DFT results

Within DFT (r2SCAN), Ca2NiPt4Ga3 (P-4m2) is found to have a bulk modulus K of 123 GPa.
K2PdTe3O12 (R-3m) was studied in DFT (r2SCAN), where its E(VB) − E(VB−1) equals 0.00 eV.
SrLaNi2As2 (P-3m1) was studied in DFT (r2SCAN), where its unscreened Drude plasma energy equals 3.21 eV, its smallest principal Drude plasma energy ħω_p equals 0.47 eV, its lowest volume plasmon energy Ep equals 13.71 eV, its solar absorptance of an opaque sample equals 54 %, its fraction of daylight transmitted by a 10-nm-thick film equals 46 % and its width of the energy range where the principal components of Re ε differ in sign equals 0.12 eV.
Within DFT (r2SCAN), MoRuSi (Pnma) is found to have a volume-specific absorption cross-section σ_abs/V of a small sphere in H₂O (400–700 nm) of 11 μm²/μm³ and a volume-specific absorption cross-section σ_abs/V of a small sphere in H₂O (700–1350 nm) of 3.5 μm²/μm³.
Within DFT (r2SCAN), Rh5Ga2Si (Pbam) is found to have a volume-specific absorption cross-section σ_abs/V of a small sphere in H₂O (400–700 nm) of 13 μm²/μm³ and a volume-specific absorption cross-section σ_abs/V of a small sphere in H₂O (700–1350 nm) of 3.8 μm²/μm³.
Within DFT (r2SCAN), Ca2PdP3 (Fmmm) is found to have a Ca 3d PDOS at EF (states/eV/Ca atom) of 0.21, a Pd 4d PDOS at EF (states/eV/Pd atom) of 0.21 and a P 3p PDOS at EF (states/eV/P atom) of 0.39.
Tl2CdNpS4 (P2/m) was studied in r2SCAN+rVV10, where its enthalpy of formation equals -1.06 eV atom⁻¹.
Ti2RhCu (I4/mmm) was studied in DFT (r2SCAN), where its lightness (L*) equals 73, its color coordinate a* equals 4, its b* equals 4 and its CIELAB chroma C* equals 6.